DFT results

- cubic BN (F-43m) doped with C on 3.12% of the N sites (2.7×10²¹ cm⁻³), regular array of uncharged dopant atoms, r2SCAN-optimized cell of the undoped host, site point group -43m, spin-orbit effects omitted: LAK on r2SCAN geometries (remark: not checked against measurements; another form is close in energy, and other methods may prefer it) shift caused by doping in the lowest of the levels split from the top of the valence band -1.002 eV, spectral weight w of the lowest-lying state split from the VB edge 15 %, energy of the second-lowest VBM-derived level in the doped crystal relative to the undoped VBM 0.368 eV, spectral weight (SW) of the second lowest of the levels split from the top of the valence band 85 %